Simulation summary

r²SCAN+D3(BJ) gives Mo3S2Se4 (Cm) an E_form of -0.8 eV per atom.
PET-OMat-S (machine-learned potential) predicts that the (100) face of C2NNbTi2 (I4mm) (9.2-Å-thick slab) has a surface formation energy of 2.9 J/m^2.
DFT-LDA predicts that a thin film exposing the (110) face of MnTiW2 (≈9-Å-thick layer) has a D(E) averaged from about 0.2 eV below to about 0.2 eV above E_F of 1.037 states/eV per atom, a spin polarization ratio near the Fermi energy of -5.59 % and a largest local spin magnetic moment μ_spin of 1.321 μ_B.
PET-MAD-S 1.6 (machine-learned potential) gives the Sb_Sn defect in Ga2SnY5 (Fmmm) (1 of 4 replaced) a substitutional energy of -0.7 eV.
PBEsol+DMFT gives CrCuO3SSr2 (P4/nmm) a largest long-lived d-shell local moment in the paramagnetic state of 2.883 μ_B and a maximum instantaneous local moment of a d shell of 3.031 μ_B.
GGA-PBEsol predicts that the La_Th defect in Al2C3Th2 (Pnnm) (1 of 8 replaced) has a D(E) averaged from about 0.4 eV below to about 0.4 eV above E_F of 0.251 states/eV per atom.
HSE predicts that the neutral Va_O defect (6-fold site) in O3SrTc (Imma) (periodic cell with 30 atoms) has a D(E) averaged from about 0.4 eV below to about 0.4 eV above E_F of 0.383 states/eV per atom.
HSE gives the Ti_Au defect in fluorite-type AuIn2 (1 of 8 replaced) a D(E) averaged from about 0.4 eV below to about 0.4 eV above E_F of 0.380 states/eV per atom.
vdW-DF-cx predicts that the Bi_Pb defect (site 3 of 3) in O9Pb3Sn2Ti (P3m1) (1 of 6 replaced) (remark: doubtful: it includes the strain energy of another functional's geometry) has a substitutional energy of 1.7 eV.
SevenNet-0 (machine-learned potential) gives AgAl2Li3Se8Sr2 (P2) (remark: doubtful) a transverse wave speed c_T in a polycrystalline solid of 1.623 km s⁻¹ and a Debye temperature Θ_D from the average sound velocity of 184.9 K.
r²SCAN predicts that the (10-11) face of Co3Ni2 (R-3m) (6.3-Å-thick slab) has a calculated E_gap of 0.0 eV.
r²SCAN gives Ge4IrPt (I4_1/amd) a D(E) averaged from about 0.4 eV below to about 0.4 eV above E_F of 0.243 states/eV per atom.
GGA-PBEsol predicts that the (110) face of AsCaCu (I4_1md) (5.8-Å-thick slab) has an E_vac − E_CBM of 3.4 eV.
r²SCAN+rVV10 predicts that the (110) face of CrNi5Zn4 (P4/mmm) (7.3-Å-thick slab) (remark: doubtful: it includes the strain energy of another functional's geometry) has a surface formation energy of 2.3 J/m^2.
r²SCAN gives Ga3In3P4Sb2 (P1) a D(E) averaged from about 0.4 eV below to about 0.4 eV above E_F of 0.041 states/eV per atom.
AM05 gives the W_Al defect in CsCl-type ruthenium aluminide (1 of 16 replaced) a D(E) averaged from about 0.4 eV below to about 0.4 eV above E_F of 0.706 states/eV per atom.
HSE12s predicts that the (101) face of AsFLaRh (P4/nmm) (7.3-Å-thick slab) has a VBM depth below vacuum of 3.2 eV.
r²SCAN predicts that the (010) face of AuCa3Pd2 (Cmmm) (22.2-Å-thick slab) has a D(E) averaged from about 0.2 eV below to about 0.2 eV above E_F of 0.344 states/eV per atom.
HSE gives the (110) surface of Ca5PdAu4 (P4/mmm) (7.5 Å film) (remark: doubtful: it includes the strain energy of another functional's geometry) a surface formation energy of 0.6 J/m^2.
HSE gives the Sb_Sc defect (site 1 of 2) in O6ScY3 (R-3) (1 of 4 replaced) a calculated widest DOS gap near the Fermi level E_F of 3.629 eV and a calculated E_gap (HOMO-LUMO) of 3.629 eV.
HSE gives the neutral Ti_Te defect (next to 3 Hf) in a sheet of Hf2Te6Ti (periodic cell with 27 atoms) (remark: doubtful) a vacuum work function of 4.6 eV.
HSE predicts that the (11-20) face of ordered Mg0.25Cd0.75S0.75Se0.25 (P3m1) (8.3-Å-thick slab) has a calculated E_gap of 2.9 eV.
r²SCAN gives CoMn6NiP8 (Cm) a D(E) averaged from about 0.4 eV below to about 0.4 eV above E_F of 0.574 states/eV per atom.
PET-MAD-S 1.6 (machine-learned potential) gives BiSc2Te (C2/m) a V/N of 26 Å^3/atom.